First-principles data

DFT-HSE06 gives V_O with added N near the a-Hf0.5Zr0.5O2/a-SiO2 interface (1.2 Å into the amorphous Hf0.5Zr0.5O2 from interface 1) (remark: one site in one model; a nearby site is lower; a lower state of another sort isn't counted; a lower structure may be missing; the passivant doesn't stay bonded at the defect; includes a wider rearrangement of the stack; an unsure charge correction; not checked against measurements) an energy required to remove the N atom to a free atom, with the Fermi level at the VBM of amorphous Hf0.5Zr0.5O2 of 9.27 eV.
ωB97M-V/C-PCM//B3LYP-D4 predicts that the aqueous cleavage of the Si-N bond of SiF3-NHSi(CH3)3 (a cluster model of SiCN) by water (helped by H3PO4) (3 further explicit waters, etchant at 1 mol/L, an alternative to the lowest path found, associative path) (remark: this method missed its lab check; ωB97M-V's Si-N barriers are far below those from measured etch rates) has a ΔG‡ at 25 °C (maximum rise in G from the reactants or any prior minimum) of 69.8 kJ mol⁻¹.
DFT-r2SCAN predicts that an O atom (bonded to 2 Ga and 1 Zn; 3.13 Å from the defect) at interstitial H (charge -1; as a hydroxyl; nearest metals Ga at 2.4 Å, Zn at 2.5 Å, Zn at 3.1 Å, Ga at 3.1 Å and Zn at 3.2 Å) in amorphous Ga-Zn oxide (Ga:Zn = 2:1) (remark: such values missed their lab check; a learned potential made the glass; it may ionize in a larger cell; metals trap two of the electrons) has a NQCC C_Q for ¹⁷O of 3.66 MHz and an electric-field-gradient (EFG) asymmetry η of 0.39.
DFT-PBEsol predicts that AlN with 8.33% cation-site Sb doping in the layered-hexagonal (h-BN-type) phase, layers held planar (stress-free, one quasi-random Al44Sb4N48 cell) (remark: the same calculation in HSE06 missed its lab check) has a computed band gap (counting any defect levels) of 0.3 eV.
DFT-r2SCAN predicts that the 11 non-hydroxyl O atoms (those within 4 Å of the defect) at interstitial H (charge +1; as a hydroxyl; nearest metals Zn at 2.5 Å, In at 2.6 Å, In at 2.6 Å, In at 3.3 Å and Zn at 3.4 Å) in amorphous In-Ga-Zn oxide (In:Ga:Zn = 4:1:1) (remark: not checked against measurements; a learned potential made the glass; without the cell's charged background, about 0.2 eV higher per unit of positive charge) has an average defect-induced change in the initial-state O 1s binding energy of the same atoms of 0.03 eV.
DFT-r2SCAN gives diffusion of the interstitial F along the (112)[1-10] symmetric tilt grain boundary in C11b MoSi2 (remark: not checked against measurements; some host atoms leave their sites in the lowest form; not relaxed in its magnetic state) a migration energy barrier in the [11-1] direction of 1.50 eV, a lowest-direction migration energy relative to bulk of 1.04 eV and a migration barrier in the easiest direction minus the bulk's, plus the segregation energy of -2.04 eV.
DFT-HSE06 predicts that a Co dopant on a La site (Co_La) in A-lanthanum sesquioxide (charge -2, spin 1, about C1 symmetry, nucleus: Co with 3 O at 1.91 to 2.29 Å and 2 La at 3.08 to 3.10 Å, part of the defect and with the most spin) (remark: transition-metal guests' couplings missed their lab check; the orbital term is left out, and may be large) has a cobalt-59 hyperfine interaction tensor eigenvalue closest to zero of -96.5 MHz, a cobalt-59 hyperfine coupling tensor eigenvalue with the second-largest absolute value of -132 MHz, a cobalt-59 hyperfine interaction tensor eigenvalue of greatest magnitude of -216 MHz and a cobalt-59 Fermi contact coupling due to core polarisation of -252 MHz.
PBEsol on r2SCAN geometries gives Hf solute in trigonal niobium subnitride [#162] (rich limits set by the pure elements or spontaneous vacancies, ignoring other compounds) (remark: the same calculation in r2SCAN missed its lab check) an activation energy for Nb-vacancy-mediated diffusion at equilibrium under Nb-rich conditions, referenced to the most stable site of 6.38 eV and a Q (V_Nb mechanism, equilibrium, N-rich, from the most stable site) of 4.77 eV.
r2SCAN+rVV10 predicts that Eu-doped monoclinic ZrO2 (P21/c) with Eu on 12.5% of cation sites and charge-compensating vacancies on 3.12% of O sites (stress-free, one quasi-random Zr28Eu4O62 cell) has a unit-cell angle β of 98.7 degrees and a crystal volume per cation-sublattice site of 35.93 Å3.
harmonic transition-state theory on optB88-vdW//rev-vdW-DF2 predicts that the reaction Ir(EtCp)(CO)2* + H* → Ir(CO)2* + EtCpH* on Ir(111) (EtCpH: 1-ethylcyclopentadiene) (remark: the same calculation in rev-vdW-DF2 missed its lab check on barriers; an adsorbate's ring lies on the surface, and has nearly left its metal; the saddle is only one stage's, and another may be higher; DFT didn't follow the whole path) has a log10 of the forward rate coefficient in s⁻¹ per surface site at 200 °C, for unit coverages of the reactants of -4.0, a log10 of the forward rate coefficient in s⁻¹ per surface site at 300 °C, for unit coverages of the reactants of -1.2 and a log10 of the forward rate coefficient in s⁻¹ per surface site at 400 °C, for unit coverages of the reactants of 0.8.
RPBE//rev-vdW-DF2 predicts that the elementary step MoO2* → MoO* + O* on C-covered Mo(110) with 7.1 preadsorbed C atoms per nm² (1.12 nm² cell) (remark: the layer has a lower arrangement that the search missed; the surface itself rearranges; the search may have missed a lower arrangement of the layer; may include a further rebuilding of the surface; the clean surface's value is doubtful) has a difference in gas-referenced transition-state energy between the covered and clean surfaces (covered − clean) of -0.30 eV.
DFT-r2SCAN gives a free-standing 1.66 nm diameter [10-10] nanowire of MoP [P-6m2] (84 atoms per repeat, as Mo42P42) (remark: not checked against measurements; magnetic here, unlike the bulk, perhaps spuriously) a per-atom excess energy E_exc vs. bulk (0 K) of 0.544 eV per atom and a (E − E_bulk)/A at 0 K (A the nominal surface area) of 2.50 J m-2.